First-principles data

Calculations on a neutral lithium vacancy in LiFeP (P4/nmm, #129) (24-atom cell, from the pure elements) with vdW-DF-C09 yield a defect formation energy of 1.78 eV.
With DFT (PBE), we obtain for neutral antisite phosphorus on the arsenic sublattice in ordered AlP0.5As0.5 (Cm, #8) (under -3.6% of biaxial strain in the (11-20) plane ({110} on the underlying cubic axes), 36-atom cell, from the pure elements) (remark: doubtful: it includes the strain energy of another functional's geometry) a defect formation energy of -0.51 eV.
With DFT (PBE), we obtain for a neutral O vacancy (site 3 of 3) in Ruddlesden–Popper Sr3Ti2O7 (I4/mmm) (48-atom cell, from the pure elements) a defect formation energy of 4.94 eV.
With DFT (PBEsol), we obtain for a neutral Zr-on-Pb antisite in Pb2ZrTiO6 (Pmm2) (30-atom cell, from the pure elements) (remark: doubtful: it includes the strain energy of another functional's geometry) a defect formation energy of -2.01 eV.
With MACE-MPA-0 (machine-learned potential), we obtain for a neutral iridium vacancy in hollandite KIr4O8 (I4/m, #87) (26-atom cell, from the pure elements) a defect formation energy of 1.16 eV.
Calculations on a neutral interstitial boron atom in Nb8CN7 (P-3m1, #164) (32-atom cell, from the pure elements) with PW91 (remark: doubtful: it includes the strain energy of another functional's geometry) yield a defect formation energy of 5.41 eV.
With SevenNet-0 (machine-learned potential), we obtain for a neutral lanthanum self-interstitial in LaYNb2O8 (C2, #5) (24-atom cell, from the pure elements) a defect formation energy of 2.89 eV.
With PET-OMat-S (machine-learned potential), we obtain for a neutral H interstitial in Pt3NiAl4 (R3) (32-atom cell, from the pure elements) a defect formation energy of 0.78 eV.
With DFT (PBEsol), we obtain for a neutral potassium vacancy in KH2OBr3 (Pc, #7) (28-atom cell, from the pure elements) a defect formation energy of 4.68 eV.
Calculations on neutral antisite sulfur on the tellurium sublattice in WMoS3Te (P3m1, #156) (24-atom cell, from the pure elements) with rev-vdW-DF2 yield a defect formation energy of -1.65 eV.
With DFT-LDA, we obtain for a neutral phosphorus vacancy (next to 2 Mo and 4 Ta) in TaWMoP3 (Amm2, #38) (30-atom cell, from the pure elements) (remark: doubtful: it includes the strain energy of another functional's geometry) a defect formation energy of 3.95 eV.
With MACE-MPA-0 (machine-learned potential), we obtain for a neutral titanium vacancy in Ba2ZrTiO6 (Fm-3m, #225) (40-atom cell, from the pure elements) a defect formation energy of 14.74 eV.
Calculations on a neutral zinc vacancy in ZnAl2Se4 (I-4, #82) (35-atom cell, from the pure elements) with r2SCAN+D4 (remark: doubtful: it includes the strain energy of another functional's geometry) yield a defect formation energy of 3.81 eV.
Calculations on a neutral oxygen vacancy (next to 1 Li and 3 Mn) in Li2MgMn3O8 (R-3m, #166) (28-atom cell, from the pure elements) with DFT (PBEsol) yield a defect formation energy of 4.00 eV.
With DFT (PBE), we obtain for a neutral nitrogen vacancy (site 2 of 2) in beta-Ge3N4 (P6_3/m, #176) (28-atom cell, N-rich) a defect formation energy of 2.42 eV.
Calculations on neutral antisite germanium on the tellurium sublattice in rhombohedral GeTe (under -1.6% of biaxial strain in the (0001) plane, 32-atom cell, Te-rich) with DFT (PBEsol) yield a defect formation energy of 1.38 eV.
With PW91, we obtain for a neutral zinc vacancy (site 4 of 6) in ordered Mg0.25Zn0.75O (P3m1, #156) (48-atom cell, from the pure elements) (remark: doubtful: it includes the strain energy of another functional's geometry) a defect formation energy of 5.93 eV.
Calculations on a neutral barium vacancy in rock-salt BaS (32-atom cell, S-rich) with MACE-MPA-0 (machine-learned potential) yield a defect formation energy of 0.74 eV.
Calculations on a neutral S vacancy (site 3 of 6) in Cd5ZnS6 (P3m1) (48-atom cell, from the pure elements) with r2SCAN meta-GGA yield a defect formation energy of 3.20 eV.
With PET-OMat-S (machine-learned potential), we obtain for a neutral B interstitial in GaBP2 (P3m1) (36-atom cell, from the pure elements) a defect formation energy of 2.22 eV.
Calculations on a neutral bismuth vacancy in rock-salt YBi (Fm-3m, #225) (32-atom cell, Y-rich) with r2SCAN+SOC (remark: doubtful: it includes the strain energy of another functional's geometry) yield a defect formation energy of 1.00 eV.
With PET-OMat-S (machine-learned potential), we obtain for a neutral Sn vacancy in Pb2SnS2Se (P3m1) (under +1% of biaxial strain in the (0001) plane, 24-atom cell, from the pure elements) a defect formation energy of 1.47 eV.
Calculations on neutral antisite titanium on the hafnium sublattice in ordered Hf0.5Ti0.5C (P4/mmm, #123) (32-atom cell, from the pure elements) with r2SCAN meta-GGA yield a defect formation energy of 0.24 eV.
Calculations on a neutral thallium vacancy in RbTl2Bi (I4/mmm, #139) (under -0.8% of biaxial strain in the (001) plane, 32-atom cell, from the pure elements) with PET-OMAD-S (machine-learned potential) yield a defect formation energy of 0.06 eV.